{"formula": "Y₂Ag₂Te₃S", "sg": "Cm, monoclinic", "xc": "r²SCAN+rVV10", "hull distance [meV atom⁻¹]": 49, "cohesive energy [eV atom⁻¹]": 4.39, "ρ [g cm⁻³]": 6.17, "heat of formation with spin-orbit effects included [eV atom⁻¹]": -1.182}
{"formula": "LiTl₂CuTe₂", "sg": "Ibam, orthorhombic", "xc": "r²SCAN+rVV10 shifted to the HSE06 gap", "n(0)": 3.41, "ion-clamped dielectric constant": 11.6, "n(589 nm)": 4.39, "birefringence Δn at long wavelengths": 0.116, "Δn at 589 nm": 0.525, "direct absorption edge (α = 1 μm⁻¹) [eV]": 1.70}
{"formula": "Cs2PbICl3", "sg": "I4mm", "xc": "hybrid DFT (HSE06)", "computed Eg^dir [eV]": 3.26, "computed energy gap including spin-orbit interaction [eV]": 2.35, "computed smallest same-k valence-to-conduction gap with SOC [eV]": 2.35}
{"formula": "Li₃TaO₄", "sg": "I4/mmm, tetragonal", "xc": "DFT (r2SCAN)", "average net Bader charge per Li atom [e]": 0.90, "average net Bader charge per Ta atom [e]": 2.97, "average net Bader charge per O atom [e]": -1.41}
{"formula": "KCd₅Cl₁₁", "sg": "C2/m, monoclinic", "xc": "r²SCAN+rVV10", "V/N [Å³ per atom]": 26.3}
{"formula": "TaW", "sg": "Fd-3m", "xc": "DFT (r2SCAN)", "ωp [eV]": 7.86, "root-mean-square Fermi velocity [×10⁵ m/s]": 7.39, "product of resistivity and mean free path [×10⁻¹⁶ Ω m²]": 6.43}
{"formula": "Mg₁₄ZnIn", "sg": "P4/mmm, tetragonal", "xc": "DFT (r2SCAN)", "ε″ (interband, 3 eV)": 2.9, "ε″ (interband, 5 eV)": 0.61}
{"formula": "Sr₂ZnIrO₆", "sg": "P1̄, triclinic", "xc": "DFT (r2SCAN)", "electron band mass [m0]": 2.00}
{"formula": "RaSc2F8", "sg": "C2/m", "xc": "DFT (r2SCAN)", "effective mass of holes at 26° to the ab-plane normal [m0]": 7.6, "effective mass of holes in the b direction [m0]": 17, "hole effective mass at 4° from [101̄] [m0]": 19}
{"formula": "BaCa4", "sg": "I4/m", "xc": "DFT (r2SCAN)", "electric field gradient (EFG) Vzz at barium nuclei [×10²¹ V/m²]": -1.74, "EFG asymmetry (Ba)": 0.00, "magnitude of the Ba quadrupole coupling constant [MHz]": 9.96, "max. NQR freq. (Ba) [MHz]": 4.98, "electric field gradient (EFG) Vzz at calcium nuclei [×10²¹ V/m²]": -0.60, "EFG asymmetry (Ca)": 0.65}
{"formula": "HfIrPtCu", "sg": "Pmmm, orthorhombic", "xc": "DFT (r2SCAN)", "unscreened intraband plasma energy [eV]": 3.28, "minimum Drude plasma frequency over polarization directions [eV]": 3.07, "first (lowest) plasmon energy [eV]": 14.25, "opaque-surface solar absorptance α_sol [%]": 44, "T_vis of a 10 nm film [%]": 12, "hyperbolic bandwidth [eV]": 0.00}
{"formula": "Cd₅Ga₂Se₈", "sg": "I4̄m2, tetragonal", "xc": "r²SCAN+rVV10", "electron band mass [m0]": 0.14}
{"formula": "LaRh₃P", "sg": "I4mm, tetragonal", "xc": "DFT (r2SCAN)", "colour parameter L*": 78, "color coordinate a*": -1, "CIELAB yellow-blue coordinate b*": -1, "chroma C*": 1}
{"formula": "KLiTiS₃", "sg": "C2/c, monoclinic", "xc": "DFT (r2SCAN)", "density-of-states mass of conduction electrons [m0]": 3.1, "CB effective density of states at 300 K [cm⁻³]": 1.4e+20, "energy separation to the next conduction band [eV]": 0.50, "hole effective mass mh* [m0]": 0.69, "hole DOS mass mdh [m0]": 0.75, "effective density of states at the valence band edge at 300 K [cm⁻³]": 1.6e+19}
{"formula": "C12H12IN3O", "sg": "P-1", "xc": "hybrid DFT (HSE06)", "computed Eg^dir [eV]": 3.97, "computed energy gap including spin-orbit interaction [eV]": 3.69, "computed smallest same-k valence-to-conduction gap with SOC [eV]": 3.94}
{"formula": "La₂GeBi", "sg": "Cmcm, orthorhombic", "xc": "r²SCAN+rVV10", "magnitude of the Bi quadrupole coupling constant [MHz]": 18.7, "max. NQR freq. (Bi) [MHz]": 3.11}